First-principles data

Calculations on Cl substituting for Si at the coincidence interface of B20 CoSi(001) with two sheets of graphene (substituting for Si 0.9 Å from the interface plane, one solute atom per 0.77 nm², matched at 4:15 surface cells, rotated by 15°, graphene strained by 0.8% and -3%) with r2SCAN+rVV10 (remark: not checked against measurements; an idealized interface, with no sites tried inside the graphene; r2SCAN probably overstates its magnetism; may not be fully relaxed; the host has moments that may be an artifact; the interface was relaxed in a higher electronic state; the solute relaxes over 1 Å off that site) yield a ΔE_seg from a substitutional site in bulk CoSi (negative = attractive) of -3.73 eV.

With rev-vdW-DF2, we obtain for Sb_Si in TiSi(210) (Si/Ti-terminated, site depth 0.7 Å) (axes labelled so that b < c < a) a perpendicular height of antimony measured from the outermost atoms of the clean surface of -0.08 angstrom, an off-center displacement of Sb of 0.60 angstrom, a minimum Sb–Si interatomic distance of 2.56 angstrom, a minimum Sb–Ti interatomic distance of 2.59 angstrom, a Bader effective charge of Sb of -0.86 e and a maximum atomic displacement d_max in the host of 0.19 angstrom.

With DD-PBE0 on r2SCAN geometries, we obtain for an added Pt atom in a-SiN:H (H content 20 at.%) (EF = (E_VBM + E_CBM)/2) (remark: not checked against measurements; the glass is a bond-switching model) a lowest-energy charge state of 0.00 e.

With HSE06-D3(BJ)//r2SCAN+rVV10, we obtain for the reaction Ga(C2H5)3(g) → Ga(C2H5)2* + C2H5* (dissociative adsorption; Ga(C2H5)2 goes to the P atom and C2H5 to the In atom) at two bonded surface atoms (bare In and bare P) on clean InP(111)A-2×2 (1.80 nm² cell) (remark: r2SCAN+rVV10 missed its lab check on barriers) an energy barrier measured from the adsorbed state of 0.12 eV, an ETS − E(separated reactants) of -1.03 eV, a backward reaction barrier of 0.80 eV and an energetic span of the reaction path (largest rise from any state to a later one) of 0.12 eV.

With HSE06, we obtain for Mn on Si's site in Si2N2O (Cmc21) (charge +1, spin 1, about C1 symmetry, nucleus: N with 1 Mn at 1.76 Å and 2 Si at 1.76 Å, 1.76 Å from the atom with the most spin, the higher in isotropic coupling's size of 2 such) a smallest-magnitude principal value of the ¹⁴N hyperfine tensor of -0.20 MHz, an intermediate-magnitude principal value of the ¹⁴N hyperfine tensor of -3.39 MHz, an A(¹⁴N) principal value (largest in magnitude) of -8.15 MHz and a core spin-polarisation contribution to the ¹⁴N Fermi contact term of 0.10 MHz.

With ωB97X-D3(BJ), we obtain for the IrF6···CH3SH precursor complex on the gas-phase protolysis pathway to Ir(CH3S)F5 + HF (quartet PES) a H–F separation for the bond created by the reaction of 1.59 angstrom and a Mayer bond index of the H-F bond that the reaction creates of 0.10.

With transition-state theory on r2SCAN+rVV10, we obtain for the reaction Si2H6(g) → SiH3* + SiH3* (dissociative adsorption) at the two atoms of one dimer (bare As and bare As) on clean GaAs(001)-β2(2×4) (the dimer is a top one, 2.55 nm² cell) (remark: this method missed its lab check on barriers) a log₁₀ of the rate of crossing the barrier from the gas, per free site, in s⁻¹, at p = 1 Torr and T = 400 °C of -10.0, a log₁₀ of the rate of crossing the barrier from the gas, per free site, in s⁻¹, at p = 1 Torr and T = 550 °C of -7.7, a log₁₀ of the rate of crossing the barrier from the gas, per free site, in s⁻¹, at p = 1 Torr and T = 700 °C of -6.1, a log10 of the rate coefficient in s⁻¹ for crossing the barrier out of the adsorbed state at 400 °C of -3.4, a log10 of the rate coefficient in s⁻¹ for crossing the barrier out of the adsorbed state at 550 °C of -0.5 and a log10 of the rate coefficient in s⁻¹ for crossing the barrier out of the adsorbed state at 700 °C of 1.5.

Calculations on the decomposition of surface-bound CH2C(O)CHC(CH2)O to surface-bound CH2C(O)CHC(CH)O and hydrogen adatom on Rh(100) with RPBE//rev-vdW-DF2 (remark: not checked against measurements) yield a reaction energy relative to isolated adsorbed species, without coadsorbate interactions of 0.25 eV.